copper (Fm-3m), cleavage fracture on a (111) plane decorated with Ru_Cu substitutional defects, ruthenium sheet concentration 6.03/nm², equivalent to 1 in every 3 primitive planar cells, neutral supercell, split at an interlayer distance of 2.06 Å by r²SCAN -> rigid decohesion energy at an opening of 0.25 Å 0.308 J m⁻², rigid decohesion energy at an opening of 0.45 Å 0.771 J m⁻², rigid decohesion energy at an opening of 0.65 Å 1.250 J m⁻², rigid decohesion energy at an opening of 0.9 Å 1.771 J m⁻², rigid decohesion energy at an opening of 1.4 Å 2.493 J m⁻², rigid decohesion energy at an opening of 2.2 Å 3.032 J m⁻²
molybdenum (Im-3m), cleavage fracture on a (100) plane decorated with Be_Mo substitutional defects, beryllium sheet concentration 2.52/nm², equivalent to 1 in every 4 primitive planar cells, neutral supercell, split at an interlayer distance of 1.58 Å by r²SCAN (remark: r2SCAN probably overstates the clean faces' magnetism) -> rigid decohesion energy at an opening of 0.25 Å 0.415 J m⁻², rigid decohesion energy at an opening of 0.45 Å 1.104 J m⁻², rigid decohesion energy at an opening of 0.65 Å 1.906 J m⁻², rigid decohesion energy at an opening of 0.9 Å 2.894 J m⁻², rigid decohesion energy at an opening of 1.4 Å 4.477 J m⁻², rigid decohesion energy at an opening of 2.2 Å 5.885 J m⁻²